Calculated properties

6-atom Nb cluster on α-cristobalite SiO2(101) at 4.9 F nm⁻², lowest-energy structure found, unreacted with the surface | rev-vdW-DF2 (remark: the same calculation in r2SCAN+rVV10 missed its lab check; rests on an intact structure that is metastable against reacting with the surface; the program warned about an electronic state) | binding energy per atom against free atoms (positive if bound): 4.76 eV
3-atom Nb cluster on CH3-covered Si(111) with full coverage of one CH3 on each top-layer Si atom, lowest-energy structure found, unreacted with the surface | DFT (PBEsol) (remark: the same calculation in r2SCAN+rVV10 missed its lab check; rests on an intact structure that is metastable against reacting with the surface; the program warned about an electronic state) | binding energy per atom against free atoms (positive if bound): 3.75 eV
a 2-atom Sn cluster on bare GaAs(110), lowest form found, unreacted with the surface | DFT (PBEsol) (remark: the same calculation in r2SCAN+rVV10 missed its lab check; the program warned about an electronic state) | binding energy per atom against free atoms (positive if bound): 3.05 eV
a 6-atom Mg cluster on bare monoclinic HfO2(-111), lowest form found, unreacted with the surface | HSE06+D3(BJ)//r2SCAN+rVV10 (remark: the same calculation in r2SCAN+rVV10 missed its lab check; a larger cell may hold a lower, longer shape) | binding energy per atom against free atoms (positive if bound): 1.27 eV | energy to split into adsorbed clusters of 4 and 2 atoms: 0.80 eV
Sn_n cluster (n = 3) adsorbed on a 1T-phase PtSe2 monolayer, lowest-energy structure found, unreacted with the surface | rev-vdW-DF2 (remark: the same calculation in r2SCAN+rVV10 missed its lab check; the program warned about an electronic state) | binding energy per atom against free atoms (positive if bound): 2.51 eV
Bi_2 adsorbed on 4H-SiC(0001) precovered with 1 ML of H (one atop each topmost Si), lowest-energy structure found, unreacted with the surface | HSE06+D3(BJ)//r2SCAN+rVV10 (remark: the same calculation in r2SCAN+rVV10 missed its lab check) | binding energy per atom against free atoms (positive if bound): 1.41 eV
2-atom tungsten cluster on the bare (110) surface of rutile TiO2, lowest-energy structure found, unreacted with the surface | HSE06+D3(BJ)//r2SCAN+rVV10 (remark: the same calculation in r2SCAN+rVV10 missed its lab check; rests on an intact structure that is metastable against reacting with the surface; depends on the slab's thickness) | binding energy per atom against free atoms (positive if bound): 4.63 eV
Rh(111)-supported Sn5 cluster, lowest-energy structure found, unreacted with the surface | DFT (PBEsol) (remark: the same calculation in r2SCAN+rVV10 missed its lab check; the program warned about an electronic state) | binding energy per atom against free atoms (positive if bound): 5.10 eV
Sn_3 on TiN(111):O, with O in all sites of the next N layer, lowest-energy structure found, unreacted with the surface | DFT (PBEsol) (remark: the same calculation in r2SCAN+rVV10 missed its lab check; the program warned about an electronic state; an idealized termination) | binding energy per atom against free atoms (positive if bound): 2.84 eV
a 3-atom Nb cluster on bare GaN(10-10), lowest form found, unreacted with the surface | rev-vdW-DF2 (remark: the same calculation in r2SCAN+rVV10 missed its lab check; the program warned about an electronic state; the flat form isn't level) | binding energy per atom against free atoms (positive if bound): 5.71 eV
Mn_2 cluster adsorbed on a freestanding MoS2 monolayer with a top-side S vacancy concentration of 1/16, lowest-energy structure found, unreacted with the surface | r2SCAN+rVV10 (remark: this method missed its lab check; the flat form isn't level) | binding energy per atom against free atoms (positive if bound): 2.63 eV
Nb_3 cluster on α-Al2O3(0001) hydroxylated with 15.3 bridging OH per nm², lowest-energy structure found, unreacted with the surface | rev-vdW-DF2 (remark: the same calculation in r2SCAN+rVV10 missed its lab check; may include a change of the surface itself; rests on an intact structure that is metastable against reacting with the surface; the program warned about an electronic state) | binding energy per atom against free atoms (positive if bound): 3.94 eV